DFT results

According to mBEEF, Cr3Mo3Si2 (R-3) (2 + 2 superlattice) has a D(E) averaged from about 0.4 eV below to about 0.4 eV above EF of 0.582 states/eV per atom.
At the r2SCAN level, Y₂Si₃Ge₃ (C2/m) (superlattice with a 2 + 2 repeat) shows a D(E) averaged from about 0.4 eV below to about 0.4 eV above EF of 0.315 states/eV per atom.
According to LDA, intermetallic Fe₄Ni₂AlGa (P-4m2) (superlattice with a 1 + 1 repeat) has a D(E) averaged from about 0.4 eV below to about 0.4 eV above EF of 0.778 states/eV per atom, a spin polarization near EF of -32.50 % and a max. atomic spin moment ms of 2.572 Bohr magnetons.
According to EV93, intermetallic LaYCo₂Bi₄ (P4mm) (superlattice with a 1 + 1 repeat) has a D(E) averaged from about 0.4 eV below to about 0.4 eV above EF of 0.595 states/eV per atom, a spin polarization near EF of -9.48 % and a max. atomic spin moment ms of 1.052 Bohr magnetons.
At the r2SCAN+SOC level, intermetallic V₂Ru₃Ir₃ (R-3m) (superlattice with a 1 + 1 repeat) shows a D(E) averaged from about 0.4 eV below to about 0.4 eV above EF of 0.799 states/eV per atom.
According to r2SCAN, intermetallic CrRu₅ (P4/mmm) has a D(E) averaged from about 0.4 eV below to about 0.4 eV above EF of 1.140 states/eV per atom.
At the HSE06 level, intermetallic Sc₄Au₂ZnAl (R-3m) shows a D(E) averaged from about 0.4 eV below to about 0.4 eV above EF of 0.493 states/eV per atom.
According to PBEsol, Rh4Co2Al3Pt3 (Cmmm) (2 + 2 superlattice) has a D(E) averaged from about 0.4 eV below to about 0.4 eV above EF of 0.989 states/eV per atom, a spin polarization near EF of -17.38 % and a max. atomic spin moment ms of 2.042 Bohr magnetons.
According to PBEsol, intermetallic YNi (P6₃/mmc) has a D(E) averaged from about 0.4 eV below to about 0.4 eV above EF of 0.651 states/eV per atom.
At the TPSS level, intermetallic BaPdAgBi₂ (P4/nmm) shows a D(E) averaged from about 0.4 eV below to about 0.4 eV above EF of 0.379 states/eV per atom.
At the LDA level, intermetallic Nb₅Mn (Cmmm) shows a D(E) averaged from about 0.4 eV below to about 0.4 eV above EF of 1.049 states/eV per atom.
According to r2SCAN, CdHgRu₄P₂ (cadmium mercury ruthenium phosphide) (Amm2) (superlattice with a 1 + 1 repeat) has a D(E) averaged from about 0.4 eV below to about 0.4 eV above EF of 0.636 states/eV per atom.
At the PBEsol+SOC level, CoAlGe (cobalt aluminum germanide) (P4/nmm) shows a D(E) averaged from about 0.4 eV below to about 0.4 eV above EF of 0.482 states/eV per atom, a max. atomic spin moment ms of 0.392 Bohr magnetons and a max. abs. orbital moment on a single atom of 0.019 Bohr magnetons.
At the PBEsol+SOC level, Zr4In2AlGa (Cmmm) (2 + 2 superlattice) (remark: doubtful: the k-mesh, or the interpolation on it, may be too coarse) shows a D(E) averaged from about 0.4 eV below to about 0.4 eV above EF of 0.694 states/eV per atom.
According to HSE12s, intermetallic Sc₄AuAg₂Cd (R-3m) has a D(E) averaged from about 0.4 eV below to about 0.4 eV above EF of 0.570 states/eV per atom.
According to HSE06, intermetallic TaVIr₂ (P4/mmm) (superlattice with a 1 + 1 repeat) has a D(E) averaged from about 0.4 eV below to about 0.4 eV above EF of 0.595 states/eV per atom.